Calculations on In7GaP3As5 (P1) with B1WC yield a calculated widest band gap in the vicinity of the Fermi level of 0.751 eV and a calculated energy separation between the highest filled and lowest empty states of 0.751 eV.
With DFT-r2SCAN, we obtain for the (110) surface of InGeI3 (Cmcm) (16.5 Å film) (remark: doubtful: the cells may differ in a second way, such as a distortion that only some of them made, so their differences needn't come from the stated change) a conduction band minimum below the vacuum level of 3.7 eV.
With SG4, we obtain for an orthorhombic Li2SrAsH(100) slab (Cmcm) (6.3 Å thin film) a conduction band minimum below the vacuum level of 2.4 eV.
With SG4, we obtain for monoclinic SrCa2Zn5Ga4 (C2) an enthalpy of formation of -0.3 eV/atom.